Simulation summary

Q: What does DLPNO-CCSD(T)/CBS//B3LYP-D4 plus ωB97M-V/SMD solvation give for SiH(CH3)2-OSiH3 (a model compound for silanized oxides or low-k films) undergoing Si–O cleavage by HF2⁻ in aqueous medium (3 extra explicit H2O, [etchant] = 1 M, associative pathway) (remark: this method missed its lab check)?
A: The ΔG‡ at 25 °C (maximum rise in G from the reactants or any prior minimum) is 80.2 kJ/mol and the log10 of the pseudo-first-order Eyring rate constant per bond in s⁻¹ at 25 °C and 1 mol/L etchant is -1.3.

Q: What does ωB97M-V/C-PCM//B3LYP-D4 give for the oxidation of the Ge–Si bond in the SiGe cluster model GeH2(SiH3)-SiH3 by H2O2 in aqueous solution (extra explicit H2O: 6, etchant: 1 mol/L, reaction type: multistep oxidation) (remark: this method missed its lab check; a lower path may exist; ωB97M-V's barriers for Ge and SiGe are far above those from measured etch rates)?
A: The ΔG‡ at 25 °C (maximum rise in G from the reactants or any prior minimum) is 137.8 kJ/mol and the log10 of the pseudo-first-order Eyring rate constant per bond in s⁻¹ at 25 °C and 1 mol/L etchant is -11.3.

Q: What does PBE0-D3(BJ)/SMD//B3LYP-D4 give for the cleavage of the Ga–O bond by H2SO4 in water for the Ga(OH)2(H2O)-OGa(OH)2(H2O) cluster model of Ga2O3 (explicit solvation by 3 extra waters, 1 molar etchant in preassociated form, bond from metal to entering group formed first) (remark: this method missed its lab check; the metal has fewer neighbors than in many solids, so may react far more easily than its film; the metal may hold too few waters; ωB97M-V's barriers on metals are below measured ones; forms with a further bridge, which can be much lower, were left out)?
A: The ΔG‡ at 25 °C (maximum rise in G from the reactants or any prior minimum) is 48.7 kJ/mol and the log10 of the pseudo-first-order Eyring rate constant per bond in s⁻¹ at 25 °C and 1 mol/L preassociated etchant is 4.3.

Task: estimate the LC-ωPBE-D3(BJ)/SMD//B3LYP-D4 result for the breaking of the silicon–silicon bond in Si(OH)3-Si(GeH3)3 (a molecular model of SiGe) by the HF2⁻ ion in water (3 extra explicit H2O, [etchant] = 1 M, associative pathway) (remark: this method missed its lab check).
Answer: ΔG‡ at 25 °C (maximum rise in G from the reactants or any prior minimum) 59.6 kJ/mol and log10 of the pseudo-first-order Eyring rate constant per bond in s⁻¹ at 25 °C and 1 mol/L etchant 2.3

Q: What does ωB97M-V/C-PCM//B3LYP-D4 give for Si–N bond cleavage by H3PO4 together with H3O⁺ in the silicon nitride cluster model Si(NHSiH3)(OH)2-NHSiH3 in aqueous solution (3 extra explicit H2O, [preassociated etchant] = 1 M, associative mechanism) (remark: this method missed its lab check; ωB97M-V's Si-N barriers are far below those from measured etch rates)?
A: The ΔG‡ at 25 °C (maximum rise in G from the reactants or any prior on- or off-path minimum) is 28.7 kJ/mol and the log10 of the pseudo-first-order Eyring rate constant per bond in s⁻¹ at 25 °C and 1 mol/L preassociated etchant is 7.8.

Task: estimate the ωB97M-V/C-PCM//B3LYP-D4 result for Ge cluster model Ge(GeH3)2(OH)-GeH3 undergoing Ge-Ge oxidation by ClO⁻ in water (extra explicit H2O: 3, etchant: 1 mol/L, mechanism: one-step oxidation) (remark: this method missed its lab check; only the oxidant's O transfer was searched, and its Cl transfer may be much faster; ωB97M-V's barriers for Ge and SiGe are far above those from measured etch rates).
Answer: ΔG‡ at 25 °C (maximum rise in G from the reactants or any prior minimum) 84.1 kJ/mol and log10 of the pseudo-first-order Eyring rate constant per bond in s⁻¹ at 25 °C and 1 mol/L etchant -1.9

Q: What does PBE0-D3(BJ)/SMD//B3LYP-D4 give for Si(GeH3)2(OH)–GeH3 + H2O (aqueous Si–Ge cleavage assisted by NH3, SiGe cluster model) (with 3 extra explicit water molecules and 1 M etchant, via an associative route other than the lowest route identified) (remark: this method missed its lab check; ωB97M-V's barriers for Ge and SiGe are far above those from measured etch rates)?
A: The ΔG‡ at 25 °C (maximum rise in G from the reactants or any prior minimum) is 54.1 kJ/mol.

Task: estimate the DLPNO-CCSD(T)/CBS//B3LYP-D4 plus ωB97M-V/SMD solvation result for OH⁻-induced Ge–O bond breaking in the oxidized-SiGe model compound Ge(OH)3-OSiH3 in water (no further explicit waters, etchant at 1 mol/L, associative path) (remark: this method missed its lab check; with so few waters the barrier may be far off).
Answer: ΔG‡ at 25 °C (maximum rise in G from the reactants or any prior minimum) 50.2 kJ/mol and log10 of the pseudo-first-order Eyring rate constant per bond in s⁻¹ at 25 °C and 1 mol/L etchant 4.0

Q: What does r²SCAN-D4/SMD//B3LYP-D4 give for neutral Ge–Si bond hydrolysis in GeH2(SiH3)–SiH3 (SiGe cluster model) in water (no extra explicit waters, [etchant] = 1 mol/L, direct path with no adduct formed) (remark: this method missed its lab check; ωB97M-V's barriers for Ge and SiGe are far above those from measured etch rates)?
A: The ΔG‡ at 25 °C (maximum rise in G from the reactants or any prior minimum) is 210.3 kJ/mol and the log10 of the Eyring rate constant per bond (s⁻¹) in pure water at 25 °C is -24.1.

Q: What does DLPNO-CCSD(T)/CBS//B3LYP-D4 plus ωB97M-V/SMD solvation give for H2O2-mediated Si–O bond scission in the SiO2 model cluster SiF3-OSiH3 in water without cleavage of the etchant's O–O bond (with 3 extra explicit water molecules and 1 M etchant, via an associative route other than the lowest route identified) (remark: this method missed its lab check)?
A: The ΔG‡ at 25 °C (maximum rise in G from the reactants or any prior minimum) is 80.0 kJ/mol.

Task: estimate the PBE0-D3(BJ)/SMD//B3LYP-D4 result for the cleavage of the Si–N bond of the silicon nitride cluster model Si(NH2)2(OH)-NHSiH3 by HF in aqueous solution (4 extra explicit H2O, [etchant] = 1 M, associative pathway) (remark: this method missed its lab check; probably overstates the barrier, as another protonated group would leave first; ωB97M-V's Si-N barriers are far below those from measured etch rates).
Answer: ΔG‡ at 25 °C (maximum rise in G from the reactants or any prior minimum) 51.0 kJ/mol and log10 of the pseudo-first-order Eyring rate constant per bond in s⁻¹ at 25 °C and 1 mol/L etchant 3.9

Q: What does r²SCAN-D4/SMD//B3LYP-D4 give for HF-induced splitting of Si(OH)3-OSi(OH)2F (SiO2 model cluster) at its Si–O bond with H3O⁺ as co-reactant under aqueous conditions (3 extra explicit H2O, [preassociated etchant] = 1 M, associative mechanism) (remark: this method missed its lab check; a lower path may exist)?
A: The ΔG‡ at 25 °C (maximum rise in G from the reactants or any prior minimum) is 53.8 kJ/mol and the log10 of the pseudo-first-order Eyring rate constant per bond in s⁻¹ at 25 °C and 1 mol/L preassociated etchant is 3.4.

Q: What does ωB97M-V/C-PCM//B3LYP-D4 give for the cleavage of the Cd–Te bond by HF in water for the Cd(OH)(H2O)2-TeH cluster model of CdTe (3 extra explicit H2O, [etchant] = 1 M, incoming ligand coordinates to the metal first) (remark: this method missed its lab check; the metal has fewer neighbors than in many solids, so may react far more easily than its film; the metal may hold too few waters; ωB97M-V's barriers on metals are below measured ones)?
A: The ΔG‡ at 25 °C (maximum rise in G from the reactants or any prior minimum) is 69.6 kJ/mol and the log10 of the pseudo-first-order Eyring rate constant per bond in s⁻¹ at 25 °C and 1 mol/L etchant is 0.6.

Q: What does PBE0-D3(BJ)/SMD//B3LYP-D4 give for the aqueous cleavage of the Ti-N bond of Ti(OOH)(OH)2-NHTi(OH)3 (a cluster model of titanium nitride in peroxide) by HF with H3O⁺ (explicit solvation by 3 extra waters, 1 molar etchant in preassociated form, bond from metal to entering group formed first) (remark: this method missed its lab check; the metal has fewer neighbors than in many solids, so may react far more easily than its film; the metal may hold too few waters; ωB97M-V's barriers on metals are below measured ones; forms with a further bridge, which can be much lower, were left out)?
A: The ΔG‡ at 25 °C (maximum rise in G from the reactants or any prior minimum) is 31.5 kJ/mol and the log10 of the pseudo-first-order Eyring rate constant per bond in s⁻¹ at 25 °C and 1 mol/L preassociated etchant is 7.3.

Task: estimate the PBE0-D3(BJ)/SMD//B3LYP-D4 result for cleavage of the Si–O bond of Si(CH3)2(OH)–OSi(OH)3, a molecular model of a low-κ organosilicate dielectric, by HF together with H3PO4 in water (3 more waters included explicitly, 1 mol dm⁻³ etchant with its components already associated, proceeds associatively, not by the lowest path found) (remark: this method missed its lab check).
Answer: ΔG‡ at 25 °C (maximum rise in G from the reactants or any prior minimum) 78.7 kJ/mol

Q: What does PBE0-D3(BJ)/SMD//B3LYP-D4 give for the titanium silicate model compound Si(OH)3-OTi(OH)3 undergoing Si–O cleavage by HF2⁻ in aqueous medium (3 extra explicit H2O, [etchant] = 1 M, associative pathway) (remark: this method missed its lab check; the metal has fewer neighbors than in many solids, so may react far more easily than its film; the metal may hold too few waters; forms with a further bridge, which can be much lower, were left out)?
A: The ΔG‡ at 25 °C (maximum rise in G from the reactants or any prior minimum) is 43.2 kJ/mol and the log10 of the pseudo-first-order Eyring rate constant per bond in s⁻¹ at 25 °C and 1 mol/L etchant is 5.2.

Task: estimate the ωB97M-V/SMD//B3LYP-D4 result for the aqueous oxidation of the Si-Si bond of SiH(OH)-Si on an edge of a ten-atom cage cut from silicon and capped with H, as on a (100) face (a cluster model of silicon) by H2O2 with HCl (3 further explicit waters, etchant at 1 mol/L, its parts already together, multistep oxidation) (remark: this method missed its lab check).
Answer: ΔG‡ at 25 °C (maximum rise in G from the reactants or any prior minimum) 101.5 kJ/mol and log10 of the pseudo-first-order Eyring rate constant per bond in s⁻¹ at 25 °C and 1 mol/L preassociated etchant -5.0

Q: What does r²SCAN-D4/SMD//B3LYP-D4 give for the aqueous cleavage of the Ge-Ge bond of GeH2-Ge on an edge of a ten-atom cage cut from germanium and capped with H, as on a (100) face (a cluster model of germanium) by HF (3 further explicit waters, etchant at 1 mol/L, direct path with no adduct) (remark: this method missed its lab check; ωB97M-V's barriers for Ge and SiGe are far above those from measured etch rates)?
A: The ΔG‡ at 25 °C (maximum rise in G from the reactants or any prior minimum) is 155.4 kJ/mol and the log10 of the pseudo-first-order Eyring rate constant per bond in s⁻¹ at 25 °C and 1 mol/L etchant is -14.4.

Q: What does ωB97M-V/SMD//B3LYP-D4 give for the aqueous-phase reaction of H2O with Si(SiH3)F2-SiH3 (Si cluster model) that breaks the Si-Si bond (associative reaction in pure water with 6 more waters included explicitly) (remark: this method missed its lab check)?
A: The ΔG‡ at 25 °C (maximum rise in G from the reactants or any prior minimum) is 66.1 kJ/mol and the log10 of the Eyring rate constant per bond (s⁻¹) in pure water at 25 °C is 1.2.

Task: estimate the r²SCAN-D4/SMD//B3LYP-D4 result for the aqueous cleavage of the Mo-O bond of MoO2(OH)-OMoO2OH (a cluster model of MoO3) by acetic acid (3 further explicit waters, etchant at 1 mol/L, a second alternative to the lowest path found, a path on which the metal first binds the new group) (remark: this method missed its lab check; the metal has fewer neighbors than in many solids, so may react far more easily than its film; the metal may hold too few waters; ωB97M-V's barriers on metals are below measured ones; forms with a further bridge, which can be much lower, were left out).
Answer: ΔG‡ at 25 °C (maximum rise in G from the reactants or any prior minimum) 49.1 kJ/mol

Q: What does DLPNO-CCSD(T)/CBS//B3LYP-D4 plus ωB97M-V/SMD solvation give for aqueous Si-O hydrolysis of low-k OSG (cluster model Si(CH3)(OH)2-OSiH3) (microsolvated with 1 extra H2O, in neat H2O, adduct-free direct route) (remark: this method missed its lab check)?
A: The ΔG‡ at 25 °C (maximum rise in G from the reactants or any prior minimum) is 137.3 kJ/mol and the log10 of the Eyring rate constant per bond (s⁻¹) in pure water at 25 °C is -11.3.

Q: What does ωB97M-V/SMD//B3LYP-D4 give for the Sn-O bond-breaking step in wet etching of a tin-oxo resist by aqueous HF (cluster model Sn(OH)3-OSn(OH)2CH3) (with 3 more explicit water molecules and 1 mol dm⁻³ etchant, entering group attaches to the metal first, not the most favourable route found) (remark: this method missed its lab check; the metal has fewer neighbors than in many solids, so may react far more easily than its film; the metal may hold too few waters; ωB97M-V's barriers on metals are below measured ones; forms with a further bridge, which can be much lower, were left out)?
A: The ΔG‡ at 25 °C (maximum rise in G from the reactants or any prior minimum) is 38.0 kJ/mol.

Q: What does PBE0-D3(BJ)/SMD//B3LYP-D4 give for the cleavage of the Ge–O bond of the germanium silicate cluster model GeF3-OSi(OH)3 by OH⁻ in water (3 extra explicit H2O, [etchant] = 1 M, associative pathway) (remark: this method missed its lab check)?
A: The ΔG‡ at 25 °C (maximum rise in G from the reactants or any prior minimum) is 40.6 kJ/mol and the log10 of the pseudo-first-order Eyring rate constant per bond in s⁻¹ at 25 °C and 1 mol/L etchant is 5.7.

Q: What does r²SCAN-D4/SMD//B3LYP-D4 give for the oxidation of the In–P bond in the InP cluster model In(OH)2(H2O)-PH2 by Cl2 in aqueous solution (extra explicit H2O: 3, etchant: 1 mol/L, reaction type: multistep oxidation) (remark: this method missed its lab check; a lower path may exist; the metal has fewer neighbors than in many solids, so may react far more easily than its film; the metal may hold too few waters; ωB97M-V's barriers on metals are below measured ones)?
A: The ΔG‡ at 25 °C (maximum rise in G from the reactants or any prior minimum) is 10.6 kJ/mol and the log10 of the pseudo-first-order Eyring rate constant per bond in s⁻¹ at 25 °C and 1 mol/L etchant is 10.9.